Relaxed structures from a DFT study of these cases:
- an O vacancy with added S near the interface of amorphous HfO2 on amorphous In2O3
- an O vacancy near the interface of amorphous HfO2 on amorphous In2O3

They can include metastable forms and reference structures, such as a clean host or a free molecule. Learned potentials proposed many of the starting structures, and made any amorphous part.

A periodic cell (Hf40In52O157S, charge +5, net moment 1 μB), relaxed in r2SCAN:
250
Lattice="11 0 0 0 11 0 0 0 26.2338" pbc="T T T"
O 7.771 3.797 0.027
Hf 7.728 8.169 0.234
Hf 5.82 5.385 0.336
O 9.564 7.22 0.29
O 5.826 9.441 0.289
O 0.095 4.584 0.382
In 1.929 5.686 0.437
O 4.07 6.339 0.432
In 9.796 0.309 0.633
O 1.03 0.835 0.617
O 7.682 1.01 0.736
O 2.763 3.692 0.989
O 2.779 9.681 1.109
In 4.226 8.214 1.286
In 5.721 0.327 1.438
In 0.789 2.926 1.448
O 3.777 1.274 1.61
O 6.693 7.021 1.572
O 8.657 9.449 1.619
O 9.898 2.042 1.936
In 10.794 8.31 1.866
O 1.625 7.198 1.967
In 7.898 2.867 2.098
O 5.647 4.533 2.119
In 2.127 0.151 2.478
O 6.104 1.971 2.721
In 4.226 3.042 2.724
O 0.985 4.704 2.922
O 0.247 10.113 3.041
O 8.22 4.673 3.209
O 1.349 1.937 3.328
O 4.367 7.421 3.293
In 7.549 9.244 3.321
O 5.65 10.165 3.272
In 6.348 6.014 3.457
In 10.158 5.351 3.625
In 2.409 6.374 3.693
O 10.061 7.463 3.697
In 10.29 1.474 3.984
O 8.259 1.972 4.138
O 3.531 4.499 4.155
O 7.144 7.629 4.452
O 2.704 10.531 4.511
In 6.352 0.921 4.643
O 4.339 1.981 4.688
In 1.631 3.57 4.661
In 4.288 9.013 4.765
O 10.445 3.448 4.935
In 0.813 9.52 4.992
O 7.939 10.41 4.977
O 2.298 7.994 5.146
In 8.15 3.715 5.331
O 6.341 5.049 5.398
O 1.309 5.577 5.51
In 8.917 7.565 5.578
O 10.777 0.441 5.714
O 9.208 5.544 5.7
In 4.801 3.665 5.851
In 3.241 0.822 6.149
O 5.128 10.653 6.158
O 6.703 2.428 6.272
O 1.896 2.552 6.475
O 10.39 8.838 6.465
O 4.617 7.879 6.589
In 9.054 10.55 6.673
In 10.796 4.782 6.823
In 2.649 6.689 6.86
O 4.142 5.149 7.23
In 5.976 6.309 7.15
O 7.556 7.876 7.167
O 4.248 2.268 7.536
In 0.386 1.569 7.566
O 1.94 10.866 7.645
O 9.856 3.083 7.701
In 5.736 9.341 7.804
In 6.083 1.399 7.986
O 1.512 4.963 8.086
O 7.466 10.767 8.097
O 10.195 0.059 8.426
O 1.661 7.66 8.414
In 2.946 3.579 8.487
O 9.834 5.918 8.513
In 0.497 9.344 8.512
O 7.201 5.14 8.599
In 8.205 7.173 9.03
O 5.884 7.682 9.106
O 4.795 10.881 9.08
O 1.578 2.088 9.423
In 9.08 3.969 9.423
In 0.665 6.16 9.509
In 2.783 0.296 9.616
O 9.675 8.722 9.587
O 6.493 2.263 9.835
In 8.704 10.811 9.955
O 4.009 4.292 10.117
In 6.074 4.327 10.154
O 1.488 9.867 10.423
O 9.4 1.819 10.622
O 10.836 4.47 10.551
O 6.816 10.004 10.915
In 5.601 0.737 11.015
In 5.857 7.967 11.133
In 0.399 2.523 11.156
O 7.946 7.252 11.152
O 7.961 4.24 11.259
O 0.701 6.999 11.395
O 3.615 0.968 11.464
In 9.806 8.158 11.63
O 5.789 5.792 11.725
In 3.772 5.184 11.986
O 3.765 7.42 11.97
In 2.027 8.615 11.96
O 9.2 10.204 11.987
O 1.963 4.082 12.141
In 8.335 2.512 12.382
In 0.144 5.286 12.626
O 6.769 1.126 12.73
O 0.972 1.35 12.849
In 7.647 5.755 12.787
O 10.29 3.457 12.976
In 3.058 2.128 13.11
In 7.385 10.187 13.132
O 4.653 3.46 13.189
O 9.506 6.658 13.22
O 5.963 8.682 13.17
O 0.221 8.846 13.2
In 10.523 10.812 13.441
O 3.055 9.139 13.781
O 9.225 1.476 14.054
O 3.889 5.774 14.109
Hf 4.439 7.734 14.092
O 7.353 3.779 14.157
O 1.755 3.628 14.275
O 0.747 6.176 14.499
O 6.481 6.324 14.542
Hf 0.105 2.478 14.679
O 8.939 9.42 14.744
O 3.679 0.885 14.763
Hf 5.405 4.381 14.808
Hf 10.424 7.714 14.853
O 0.488 0.406 15.219
In 2.245 10.334 15.233
Hf 2.34 5.403 15.494
O 6.991 0.529 15.624
Hf 8.05 2.413 15.601
O 9.807 3.74 15.66
O 0.883 8.633 15.826
O 5.439 8.34 15.891
O 3.626 3.826 15.972
O 9.086 6.599 16.091
O 3.066 7.251 16.057
Hf 5.011 1.051 16.2
O 5.987 2.827 16.221
Hf 7.062 6.954 16.492
Hf 8.458 10.386 16.546
O 9.428 1.193 16.568
O 1.045 2.397 16.588
O 5.681 5.452 16.721
S 4.46 9.229 16.774
Hf 9.468 4.868 17.261
O 1.658 5.033 17.327
O 7.601 8.718 17.29
O 5.443 10.299 17.432
O 1.959 10.389 17.433
Hf 0.221 0.74 17.492
O 8.084 3.411 17.461
Hf 1.97 8.213 17.512
O 10.214 9.867 17.514
O 3.778 1.283 17.703
Hf 2.626 3.137 17.674
O 0.271 7.204 18.046
Hf 6.309 4.187 18.061
O 7.735 5.822 18.209
O 4.474 3.577 18.547
O 7.905 10.942 18.586
O 10.59 4.418 18.808
O 1.536 1.579 18.995
O 5.704 7.64 18.97
Hf 9.992 8.566 19.047
O 10.127 1.536 19.086
O 2.848 6.783 19.068
Hf 6.627 9.494 19.146
Hf 2.906 0.105 19.415
Hf 1.137 5.758 19.389
O 2.218 9.137 19.51
O 2.176 3.9 19.615
O 8.189 8.144 19.691
O 4.713 10.005 20.005
O 6.128 4.589 20.124
Hf 0.235 2.91 20.171
Hf 7.012 6.562 20.32
Hf 3.94 8.009 20.268
O 10.397 10 20.285
Hf 8.807 0.728 20.367
Hf 4.191 3.563 20.532
O 0.061 7.411 20.506
O 3.932 1.56 20.597
O 7.114 1.905 20.599
O 7.14 10.293 21.039
O 8.528 5.257 21.077
O 0.339 4.893 21.196
O 9.516 2.575 21.318
O 1.876 10.895 21.302
O 5.405 7.149 21.4
Hf 0.912 9.136 21.638
Hf 5.674 0.755 21.676
Hf 7.487 3.613 21.771
O 3.258 4.716 21.877
O 2.698 8.016 21.887
O 1.1 2.469 21.99
Hf 9.918 6.457 22.062
O 7.88 7.51 22.092
O 5.386 2.877 22.204
O 9.252 0.222 22.338
O 10.054 8.549 22.651
O 4.202 10.981 22.774
O 6.418 5.021 22.9
Hf 8.136 9.586 22.867
Hf 2.38 1.066 22.952
Hf 1.382 4.414 23.011
O 0.76 6.486 23.103
Hf 10.148 1.849 23.317
Hf 6.339 6.998 23.388
O 6.731 0.499 23.486
O 8.145 2.957 23.528
Hf 4.465 4.448 23.562
O 6.199 9.014 23.573
O 1.221 9.148 23.728
O 2.983 2.877 23.789
O 4.474 6.505 23.801
O 0.715 0.701 23.941
O 10.743 3.733 23.944
Hf 2.601 7.368 23.909
O 9.383 6.302 24.022
O 2.533 5.26 24.482
Hf 5.002 10.35 24.572
Hf 10.498 7.99 24.721
O 8.588 9.068 24.779
O 3.103 0.477 24.919
O 3.547 8.933 24.897
O 9.263 1.255 25.037
Hf 7.337 1.928 25.121
O 6.89 6.64 25.309
O 5.143 3.846 25.38
In 9.466 4.772 25.417
O 5.461 1.126 25.624
O 1.317 7.447 25.552
Hf 1.773 10.114 25.6
In 3.59 2.292 25.887
O 10.858 9.549 26.21

A periodic cell (Hf40In52O157S, charge +6), relaxed in r2SCAN:
250
Lattice="11 0 0 0 11 0 0 0 26.2338" pbc="T T T"
O 10.844 9.534 0.015
O 7.763 3.74 0.055
Hf 7.69 8.16 0.313
O 5.775 9.42 0.301
O 0.057 4.545 0.373
Hf 5.766 5.391 0.391
O 9.537 7.232 0.359
In 1.887 5.654 0.521
O 4.024 6.34 0.459
O 1.007 0.84 0.588
In 9.763 0.274 0.696
O 7.661 0.962 0.759
O 2.734 3.675 0.99
O 2.765 9.707 1.105
In 4.155 8.197 1.366
In 5.685 0.306 1.465
In 0.755 2.907 1.455
O 3.75 1.272 1.616
O 6.629 7.024 1.618
O 8.622 9.449 1.667
In 10.789 8.306 1.923
O 9.864 2.02 1.956
O 1.658 7.24 1.995
In 7.872 2.872 2.148
O 5.626 4.522 2.155
In 2.11 0.154 2.502
O 6.083 1.952 2.728
In 4.203 3.03 2.745
O 0.97 4.731 2.896
O 0.229 10.124 3.045
O 8.192 4.686 3.219
O 1.324 1.942 3.32
O 5.606 10.152 3.288
O 4.341 7.417 3.353
In 7.508 9.252 3.371
In 6.338 5.997 3.507
In 10.131 5.34 3.636
In 2.384 6.388 3.744
O 10.068 7.455 3.733
In 10.259 1.486 4.008
O 8.229 1.999 4.175
O 3.51 4.497 4.159
O 7.144 7.619 4.476
O 2.68 10.539 4.513
In 6.317 0.931 4.674
O 4.319 1.984 4.699
In 1.615 3.578 4.654
In 4.255 9.02 4.815
O 10.441 3.459 4.916
In 0.788 9.543 5.018
O 7.899 10.442 4.998
O 2.265 8.015 5.192
In 8.131 3.708 5.408
O 6.326 5.04 5.437
O 1.296 5.583 5.513
In 8.907 7.549 5.613
O 10.733 0.433 5.714
O 9.192 5.532 5.702
In 4.768 3.667 5.875
In 3.209 0.83 6.159
O 5.096 10.653 6.176
O 6.665 2.419 6.307
O 1.858 2.547 6.457
O 10.363 8.844 6.481
O 4.588 7.883 6.627
In 9.006 10.545 6.698
In 10.786 4.784 6.823
In 2.622 6.699 6.9
O 4.109 5.159 7.223
In 5.944 6.307 7.194
O 7.533 7.879 7.179
In 0.346 1.575 7.555
O 4.204 2.263 7.554
O 1.9 10.862 7.618
O 9.788 3.087 7.654
In 5.699 9.336 7.843
In 6.041 1.391 8.019
O 1.491 4.953 8.084
O 7.425 10.753 8.136
O 10.152 0.071 8.42
In 2.929 3.586 8.527
O 9.822 5.938 8.481
O 1.637 7.653 8.469
In 0.455 9.341 8.488
O 7.209 5.13 8.607
In 8.191 7.175 9.038
O 5.875 7.664 9.126
O 4.752 10.878 9.096
O 1.518 2.099 9.395
In 9.049 3.969 9.404
In 0.628 6.116 9.521
In 2.745 0.332 9.586
O 9.64 8.741 9.593
O 6.493 2.231 9.864
O 4.074 4.36 10.043
In 8.671 10.816 9.971
In 6.1 4.309 10.178
O 1.418 9.922 10.363
O 10.746 4.466 10.553
O 9.394 1.786 10.657
O 6.703 9.975 10.966
In 5.531 0.749 11.051
In 0.387 2.532 11.163
O 7.946 7.258 11.165
In 5.838 7.938 11.166
O 7.956 4.214 11.273
O 3.545 1.079 11.424
O 0.669 6.976 11.394
In 9.792 8.162 11.628
O 5.81 5.806 11.734
In 1.981 8.582 11.778
O 2.004 4.068 11.904
In 3.769 5.217 11.922
O 3.739 7.402 11.959
O 9.114 10.192 12.004
In 8.322 2.491 12.405
In 0.262 5.216 12.647
O 6.726 1.119 12.757
In 7.693 5.747 12.76
O 0.954 1.305 12.949
In 2.969 2.382 12.99
O 10.297 3.426 12.985
In 7.302 10.169 13.125
O 4.687 3.544 13.151
O 9.554 6.644 13.216
O 0.194 8.909 13.161
O 5.93 8.635 13.274
O 2.998 9.232 13.479
In 10.396 10.829 13.493
O 9.192 1.462 14.109
O 3.954 5.823 14.108
Hf 4.292 7.838 14.089
O 7.366 3.691 14.157
O 1.628 3.731 14.413
O 0.825 6.278 14.466
O 3.584 1.141 14.639
O 6.658 6.219 14.58
Hf 0.123 2.514 14.733
In 2.155 10.537 14.717
Hf 5.472 4.395 14.781
Hf 10.431 7.716 14.793
O 8.924 9.417 14.774
O 0.473 0.431 15.352
Hf 2.389 5.367 15.415
Hf 8.031 2.38 15.634
O 6.929 0.496 15.668
O 9.771 3.723 15.681
O 0.879 8.791 15.725
O 4.012 9.957 15.793
O 3.073 7.359 15.894
O 3.671 3.835 15.99
O 5.526 8.223 15.996
Hf 4.911 1.065 16.077
O 9.17 6.565 16.097
O 5.982 2.816 16.22
Hf 7.158 6.896 16.48
O 9.4 1.158 16.645
Hf 8.431 10.365 16.562
O 0.994 2.432 16.717
O 5.714 5.454 16.744
S 4.628 9.08 16.9
Hf 9.476 4.851 17.274
O 1.795 5.19 17.339
Hf 1.886 8.185 17.3
O 7.719 8.645 17.379
O 8.086 3.386 17.503
O 10.216 9.875 17.516
O 5.534 10.158 17.505
Hf 0.213 0.73 17.569
O 3.715 1.208 17.637
Hf 2.631 3.216 17.658
O 0.216 7.23 18.018
Hf 6.309 4.151 18.051
O 1.88 10.068 18.116
O 7.769 5.799 18.239
O 4.508 3.451 18.574
O 7.949 10.882 18.67
O 10.665 4.47 18.789
O 5.712 7.613 19.043
Hf 9.959 8.593 19.031
O 10.146 1.558 19.123
O 1.584 1.674 19.052
O 2.695 7.209 19.123
Hf 6.663 9.45 19.222
Hf 2.973 0.245 19.444
Hf 1.146 5.841 19.389
O 2.248 4.039 19.601
O 8.197 8.128 19.788
O 4.548 9.872 19.962
O 6.13 4.572 20.136
Hf 0.257 2.962 20.18
Hf 7.047 6.515 20.348
O 10.376 10.005 20.326
Hf 8.837 0.717 20.399
Hf 4.031 7.968 20.429
O 0.073 7.478 20.53
Hf 4.227 3.594 20.554
O 3.967 1.586 20.681
O 7.156 1.905 20.666
O 8.555 5.236 21.105
O 7.051 10.287 21.095
O 0.348 4.92 21.182
O 1.925 10.746 21.195
O 9.57 2.558 21.366
O 5.421 7.044 21.455
Hf 5.74 0.823 21.816
Hf 7.516 3.611 21.832
Hf 0.782 9.145 21.794
O 1.219 2.485 21.911
O 3.3 4.763 21.885
O 2.622 8.092 21.876
Hf 9.924 6.452 22.098
O 7.861 7.48 22.147
O 5.422 2.897 22.262
O 9.219 0.187 22.369
O 9.992 8.524 22.729
O 4.228 10.951 22.772
Hf 2.435 1.058 22.884
Hf 8.086 9.564 22.924
Hf 1.412 4.398 22.993
O 6.442 5.011 22.955
O 0.777 6.476 23.076
Hf 10.14 1.805 23.349
Hf 6.357 6.969 23.47
O 6.758 0.479 23.558
O 8.167 2.947 23.582
Hf 4.466 4.454 23.604
O 6.149 8.992 23.587
O 0.735 0.633 23.797
O 3.006 2.856 23.762
O 4.467 6.519 23.837
O 1.148 9.095 23.825
O 10.789 3.678 23.92
Hf 2.558 7.337 23.957
O 9.396 6.248 24.052
O 2.536 5.229 24.478
Hf 4.963 10.306 24.628
Hf 10.451 7.957 24.821
O 8.525 9.034 24.828
O 3.079 0.487 24.883
O 3.484 8.934 24.907
O 9.281 1.23 25.073
Hf 7.334 1.904 25.194
O 5.123 3.848 25.418
In 9.447 4.664 25.386
O 6.896 6.605 25.371
O 5.437 1.111 25.641
O 1.268 7.338 25.577
Hf 1.744 10.153 25.625
In 3.574 2.283 25.896

A periodic cell (Hf40In52O157S, charge +6), relaxed in r2SCAN:
250
Lattice="11 0 0 0 11 0 0 0 26.2338" pbc="T T T"
O 7.748 3.808 0.033
Hf 5.818 5.377 0.344
O 9.538 7.235 0.308
Hf 7.692 8.177 0.257
O 5.774 9.423 0.301
O 0.059 4.593 0.424
O 4.058 6.314 0.436
In 1.911 5.67 0.459
In 9.748 0.31 0.637
O 1.001 0.847 0.607
O 7.649 1.02 0.736
O 2.747 3.685 0.98
O 2.732 9.711 1.091
In 4.111 8.195 1.275
In 5.698 0.31 1.442
In 0.775 2.91 1.43
O 3.766 1.275 1.608
O 6.708 6.984 1.569
O 8.62 9.471 1.615
O 9.881 2.038 1.93
In 10.819 8.31 1.853
O 1.693 7.236 1.956
In 7.882 2.866 2.101
O 5.652 4.51 2.117
In 2.117 0.159 2.477
O 6.098 1.954 2.723
In 4.226 3.033 2.721
O 1.025 4.733 2.908
O 0.244 10.112 3.037
O 8.224 4.669 3.192
O 1.345 1.942 3.309
O 4.375 7.42 3.281
In 7.527 9.252 3.32
O 5.633 10.171 3.294
In 6.352 6.005 3.444
In 10.165 5.324 3.577
In 2.423 6.373 3.699
O 10.116 7.438 3.67
In 10.291 1.466 3.972
O 8.267 1.978 4.137
O 3.554 4.497 4.147
O 7.172 7.615 4.429
O 2.713 10.53 4.501
In 6.362 0.929 4.633
In 1.655 3.567 4.638
O 4.335 1.978 4.684
In 4.289 9.014 4.743
O 10.476 3.446 4.896
In 0.83 9.512 4.98
O 7.952 10.42 4.956
O 2.314 7.992 5.152
In 8.173 3.714 5.33
O 6.361 5.042 5.376
O 1.363 5.564 5.523
In 8.963 7.55 5.521
O 10.798 0.433 5.696
O 9.239 5.532 5.667
In 4.816 3.66 5.838
In 3.246 0.819 6.138
O 5.15 10.683 6.172
O 6.705 2.44 6.256
O 10.412 8.823 6.449
O 1.914 2.553 6.459
O 4.647 7.886 6.56
In 9.08 10.53 6.644
In 10.837 4.77 6.79
In 2.678 6.688 6.869
In 6.012 6.311 7.092
O 7.593 7.859 7.11
O 4.18 5.153 7.214
In 0.405 1.562 7.536
O 4.264 2.248 7.535
O 9.866 3.069 7.645
O 1.961 10.851 7.638
In 5.765 9.329 7.759
In 6.089 1.334 7.92
O 7.494 10.735 8.047
O 1.539 4.937 8.107
O 10.227 0.053 8.401
O 9.911 5.904 8.429
O 1.687 7.639 8.432
In 2.965 3.554 8.462
O 7.281 5.122 8.544
In 0.531 9.33 8.501
In 8.329 7.155 8.92
O 5.932 7.655 9.047
O 4.804 10.836 9.094
O 1.585 2.082 9.388
In 9.072 3.935 9.368
In 0.685 6.126 9.52
In 2.791 0.29 9.612
O 9.708 8.722 9.566
O 6.566 2.211 9.751
In 8.76 10.855 9.914
O 4.148 4.321 10.012
In 6.135 4.253 10.025
O 1.491 9.872 10.435
O 9.406 1.866 10.598
O 10.702 4.497 10.557
O 6.938 10.11 10.829
In 5.615 0.754 10.974
In 6.151 8.104 10.989
In 0.431 2.574 11.118
O 8.049 7.137 11.055
O 7.83 4.252 11.263
O 3.637 1.057 11.431
O 0.654 6.996 11.392
In 9.83 8.145 11.616
In 3.721 5.134 11.839
O 3.588 7.258 11.841
O 1.958 4.071 11.883
In 2.016 8.588 11.952
O 9.262 10.184 11.964
O 5.697 6.118 12.102
In 8.353 2.538 12.378
In 0.213 5.228 12.603
O 6.742 1.188 12.704
O 0.937 1.346 12.819
In 7.703 5.745 12.793
O 10.252 3.45 13.008
O 6.172 8.768 13.009
In 2.984 2.199 13.065
O 4.54 3.629 13.209
O 9.542 6.685 13.245
In 7.498 10.331 13.17
O 0.284 8.839 13.273
In 10.569 10.805 13.411
Hf 4.728 7.526 13.588
O 3.221 8.957 13.704
O 9.164 1.411 14.047
O 7.342 3.78 14.165
O 1.656 3.488 14.339
O 3.872 5.92 14.546
O 0.764 6.098 14.509
O 6.543 6.332 14.535
O 3.645 0.849 14.71
Hf 0.053 2.403 14.719
Hf 5.421 4.421 14.847
O 8.959 9.433 14.757
Hf 10.492 7.665 14.86
In 2.278 10.189 15.085
O 0.543 0.315 15.221
Hf 2.271 5.04 15.379
Hf 8.039 2.43 15.636
O 5.375 8.309 15.607
O 6.915 0.575 15.713
O 9.788 3.729 15.683
O 1.163 8.412 15.828
O 3.676 3.523 15.957
O 9.081 6.614 16.065
Hf 4.883 1.252 16.172
O 6.048 2.915 16.245
S 4.402 9.178 16.379
O 9.445 1.157 16.541
Hf 7.071 6.955 16.454
Hf 8.428 10.387 16.537
O 0.987 2.364 16.651
O 5.661 5.486 16.73
O 7.44 8.747 17.227
O 5.209 10.146 17.23
Hf 9.46 4.889 17.275
O 1.793 5.036 17.284
O 3.74 8.188 17.305
Hf 0.219 0.701 17.51
O 8.092 3.417 17.511
O 10.223 9.738 17.492
O 1.928 10.398 17.492
O 3.766 1.262 17.761
Hf 2.591 3.084 17.752
Hf 1.719 8.333 17.76
Hf 6.307 4.218 18.081
O 0.09 7.095 18.078
O 7.734 5.845 18.187
O 4.454 3.602 18.558
O 7.869 10.888 18.568
O 10.612 4.343 18.765
O 1.509 1.588 19.021
O 5.642 7.607 19.046
O 10.105 1.471 19.101
Hf 9.862 8.536 19.108
Hf 6.504 9.48 19.095
O 2.676 6.83 19.169
Hf 1.041 5.725 19.442
Hf 2.845 0.106 19.48
O 2.142 3.9 19.647
O 1.99 9.183 19.643
O 8.049 8.171 19.681
O 4.585 9.947 19.909
O 6.097 4.607 20.135
Hf 0.186 2.875 20.191
Hf 3.872 7.991 20.318
O 10.277 9.985 20.311
Hf 8.74 0.712 20.366
Hf 6.929 6.576 20.382
Hf 4.165 3.576 20.549
O 10.967 7.405 20.528
O 3.886 1.569 20.626
O 7.068 1.925 20.588
O 7.034 10.306 21.014
O 8.495 5.27 21.073
O 0.269 4.873 21.205
O 9.469 2.567 21.312
O 1.794 10.932 21.346
O 5.313 7.154 21.452
Hf 5.656 0.802 21.732
Hf 0.844 9.154 21.663
Hf 7.461 3.627 21.773
O 3.229 4.734 21.883
O 2.643 8.052 21.931
O 1.054 2.477 22.012
Hf 9.866 6.45 22.098
O 7.821 7.522 22.102
O 5.361 2.899 22.22
O 9.187 0.23 22.341
O 9.998 8.547 22.668
O 4.166 10.972 22.767
O 6.382 5.055 22.877
Hf 8.08 9.593 22.875
Hf 2.352 1.085 22.97
Hf 1.345 4.414 23.026
O 0.73 6.473 23.089
Hf 10.106 1.854 23.328
Hf 6.288 7.014 23.426
O 6.698 0.516 23.496
O 8.108 2.966 23.526
Hf 4.428 4.468 23.577
O 6.15 9.029 23.576
O 2.959 2.893 23.79
O 4.431 6.517 23.846
O 1.155 9.147 23.76
Hf 2.544 7.369 23.937
O 0.681 0.708 23.961
O 10.706 3.738 23.962
O 9.346 6.309 24.048
O 2.497 5.255 24.494
Hf 4.952 10.342 24.589
Hf 10.45 8.008 24.742
O 8.535 9.077 24.783
O 3.079 0.497 24.914
O 3.487 8.942 24.913
O 9.223 1.267 25.041
Hf 7.297 1.953 25.136
O 6.871 6.643 25.315
O 5.151 3.832 25.366
In 9.445 4.787 25.446
O 5.434 1.116 25.628
O 1.253 7.408 25.564
Hf 1.717 10.163 25.591
In 3.588 2.299 25.889
O 10.82 9.56 26.219

A periodic cell (Hf40In52O157S, charge +6), relaxed in HSE06:
250
Lattice="11 0 0 0 11 0 0 0 26.2338" pbc="T T T"
O 7.767 3.788 0.035
O 10.821 9.565 0.005
Hf 5.803 5.389 0.347
O 9.537 7.273 0.347
Hf 7.691 8.18 0.279
O 5.744 9.429 0.326
O 0.059 4.559 0.414
O 4.046 6.318 0.435
In 1.904 5.642 0.45
O 0.991 0.851 0.62
In 9.737 0.304 0.651
O 7.644 1.022 0.744
O 2.735 3.669 0.976
O 2.715 9.716 1.097
In 4.073 8.192 1.27
In 0.769 2.897 1.443
In 5.692 0.313 1.456
O 3.766 1.282 1.628
O 6.699 6.969 1.559
O 8.58 9.496 1.632
O 1.705 7.198 1.948
In 10.847 8.285 1.862
O 9.876 2.013 1.957
In 7.888 2.86 2.102
O 5.641 4.523 2.124
In 2.107 0.16 2.483
O 6.104 1.958 2.722
In 4.237 3.039 2.727
O 1.011 4.714 2.913
O 0.288 10.053 3.038
O 8.227 4.668 3.187
O 1.327 1.931 3.32
O 4.364 7.446 3.273
In 7.522 9.306 3.349
O 5.628 10.2 3.328
In 6.362 6.026 3.43
In 10.165 5.306 3.581
In 2.419 6.366 3.698
O 10.148 7.399 3.666
In 10.276 1.51 4.01
O 3.536 4.5 4.138
O 8.259 2.02 4.153
O 7.229 7.623 4.387
O 2.72 10.539 4.526
In 6.356 0.97 4.646
In 1.657 3.563 4.635
O 4.34 2.017 4.694
In 4.271 9.025 4.729
O 10.485 3.459 4.911
In 0.84 9.518 4.985
O 7.941 10.474 4.968
O 2.313 7.985 5.145
In 8.134 3.758 5.309
O 6.34 5.085 5.361
O 1.369 5.554 5.53
In 8.988 7.532 5.501
O 10.787 0.433 5.693
O 9.243 5.519 5.678
In 4.804 3.701 5.843
In 3.252 0.847 6.144
O 5.166 10.769 6.215
O 6.692 2.492 6.257
O 1.903 2.541 6.448
O 10.404 8.831 6.417
O 4.67 7.951 6.541
In 9.083 10.52 6.644
In 10.846 4.752 6.79
In 2.669 6.695 6.857
In 6.012 6.358 7.08
O 7.619 7.842 7.09
O 4.189 5.213 7.199
In 0.417 1.55 7.545
O 4.262 2.302 7.532
O 9.917 3.069 7.688
O 1.97 10.867 7.654
In 5.761 9.37 7.762
In 6.075 1.343 7.889
O 7.501 10.753 8.039
O 1.551 4.935 8.113
O 10.235 0.042 8.396
O 9.921 5.893 8.427
O 1.66 7.634 8.399
In 2.959 3.557 8.489
O 7.289 5.142 8.54
In 0.548 9.342 8.516
In 8.353 7.16 8.893
O 5.942 7.701 9.029
O 4.803 10.86 9.096
O 1.598 2.077 9.402
In 9.09 3.954 9.369
In 0.685 6.127 9.507
In 2.802 0.295 9.63
O 9.724 8.719 9.557
O 6.555 2.207 9.719
In 8.768 10.865 9.906
In 6.149 4.236 9.981
O 4.171 4.335 10.001
O 1.541 9.844 10.427
O 9.414 1.862 10.607
O 10.712 4.495 10.554
O 6.955 10.121 10.807
In 5.633 0.763 10.96
O 8.064 7.135 11.022
In 6.192 8.113 10.968
In 0.433 2.576 11.121
O 7.819 4.243 11.253
O 3.664 1.072 11.431
O 0.635 6.995 11.372
In 9.829 8.142 11.601
In 3.731 5.107 11.833
O 1.96 4.062 11.877
O 3.526 7.195 11.888
In 2.005 8.566 11.959
O 9.271 10.173 11.958
O 5.699 6.156 12.082
In 8.368 2.543 12.377
In 0.221 5.223 12.586
O 6.777 1.174 12.677
O 0.932 1.339 12.81
In 7.694 5.75 12.764
O 10.261 3.455 13.002
O 6.146 8.786 12.97
In 2.987 2.188 13.066
In 7.501 10.315 13.139
O 4.528 3.633 13.209
O 9.533 6.681 13.224
O 0.275 8.839 13.265
In 10.559 10.803 13.415
Hf 4.72 7.522 13.569
O 3.214 8.967 13.684
O 9.176 1.419 14.045
O 7.338 3.772 14.156
O 1.666 3.477 14.334
O 0.77 6.09 14.484
O 6.55 6.331 14.512
O 3.883 5.92 14.554
O 3.644 0.845 14.715
Hf 0.059 2.399 14.711
O 8.934 9.445 14.748
Hf 5.427 4.424 14.84
Hf 10.503 7.649 14.837
In 2.282 10.181 15.077
O 0.552 0.305 15.209
Hf 2.28 5.031 15.369
Hf 8.04 2.426 15.63
O 5.363 8.31 15.594
O 6.912 0.588 15.736
O 9.786 3.715 15.681
O 1.159 8.404 15.827
O 3.677 3.526 15.958
O 9.096 6.606 16.055
Hf 4.881 1.256 16.174
O 6.046 2.921 16.238
Hf 7.086 6.95 16.429
S 4.395 9.166 16.369
O 9.442 1.144 16.537
Hf 8.42 10.383 16.542
O 0.986 2.356 16.646
O 5.679 5.489 16.709
O 7.428 8.736 17.228
O 5.194 10.136 17.206
Hf 9.458 4.877 17.268
O 1.788 5.028 17.268
O 3.742 8.185 17.296
Hf 0.215 0.697 17.508
O 8.086 3.414 17.503
O 10.211 9.738 17.503
O 1.92 10.394 17.5
Hf 2.588 3.083 17.747
O 3.764 1.264 17.76
Hf 1.722 8.335 17.762
Hf 6.306 4.224 18.068
O 0.093 7.107 18.095
O 7.738 5.84 18.161
O 4.455 3.604 18.556
O 7.869 10.868 18.579
O 10.612 4.344 18.762
O 1.509 1.587 19.017
O 10.108 1.46 19.107
O 5.633 7.6 19.076
Hf 9.855 8.532 19.118
Hf 6.499 9.464 19.097
O 2.666 6.835 19.17
Hf 1.036 5.723 19.443
Hf 2.843 0.105 19.484
O 2.142 3.9 19.639
O 1.994 9.18 19.647
O 8.04 8.155 19.689
O 4.58 9.937 19.901
O 6.104 4.601 20.128
Hf 0.185 2.87 20.19
Hf 3.862 7.991 20.327
O 10.273 9.973 20.325
Hf 8.741 0.699 20.372
Hf 6.918 6.572 20.405
Hf 4.17 3.568 20.544
O 10.953 7.399 20.54
O 3.898 1.56 20.625
O 7.076 1.917 20.61
O 7.028 10.302 21.021
O 8.489 5.271 21.095
O 0.267 4.859 21.197
O 9.476 2.547 21.319
O 1.799 10.921 21.353
O 5.305 7.157 21.468
Hf 5.663 0.801 21.745
Hf 0.837 9.146 21.675
Hf 7.456 3.624 21.786
O 3.232 4.717 21.879
O 2.632 8.056 21.94
O 1.062 2.468 22.006
Hf 9.866 6.446 22.119
O 7.812 7.516 22.126
O 5.364 2.9 22.216
O 9.18 0.215 22.348
O 9.992 8.531 22.687
O 4.171 10.983 22.782
O 6.371 5.058 22.877
Hf 8.071 9.584 22.889
Hf 2.359 1.085 22.969
Hf 1.35 4.402 23.012
O 0.744 6.456 23.065
Hf 10.104 1.834 23.33
Hf 6.266 7.017 23.437
O 6.694 0.51 23.511
O 8.111 2.955 23.534
Hf 4.419 4.464 23.581
O 6.143 9.031 23.593
O 2.962 2.889 23.789
O 1.136 9.131 23.781
O 10.709 3.717 23.947
O 4.415 6.51 23.854
Hf 2.525 7.363 23.945
O 0.689 0.699 23.958
O 9.376 6.292 24.08
O 2.492 5.242 24.484
Hf 4.941 10.341 24.606
Hf 10.439 8.011 24.77
O 8.526 9.068 24.796
O 3.078 0.509 24.924
O 3.464 8.952 24.917
O 9.227 1.256 25.051
Hf 7.3 1.94 25.145
O 6.859 6.651 25.32
O 5.146 3.834 25.37
In 9.46 4.73 25.423
O 5.433 1.113 25.644
O 1.232 7.366 25.563
Hf 1.704 10.185 25.595
In 3.597 2.3 25.899
